Computed values

PBEsol gives a Si_i center in Mo5Si3 (I4/mcm) (remark: the same calculation in r2SCAN missed its lab check on diffusion in compounds) an in-plane migration energy Em (⊥ c) of 1.34 eV, a basal-plane diffusion activation energy Q, E_f + Em, stoichiometric composition at 300 °C of 6.08 eV, a c-axis migration barrier of 0.21 eV and a c-axis diffusion activation energy Q, E_f + Em, stoichiometric composition at 300 °C of 4.95 eV.

r2SCAN + Boltzmann transport with a constant mean free path predicts that LiPt (P-6m2) (r2SCAN structure) (remark: not checked against measurements) has an orbital MR (B ⊥ I, Bλ = 100 T nm, three-axis average) of 0.41 %, an orbital MR (B ⊥ I, Bλ = 1000 T nm, three-axis average) of 15 %, a relative resistivity change from orbital motion in a longitudinal magnetic field, averaged over three axes at Bℓ = 100 T nm of 0.010 % and a relative resistivity change from orbital motion in a longitudinal magnetic field, averaged over three axes at Bℓ = 1000 T nm of 0.34 %.